Simulation summary

Task: estimate the rev-vdW-DF2 result for Mo(acac)3 adsorbed on Mo(110) precovered with 24.0 B per nm² (1.75 nm² cell, acac: acetylacetonate) (remark: the search may have missed a lower arrangement of the layer).
Answer: shortest bond from adsorbate C to surface B 1.64 Å, longest C-C bond length within the adsorbate 1.55 Å, longest Mo-O bond length within the adsorbate 2.12 Å and longest C-O bond length within the adsorbate 1.43 Å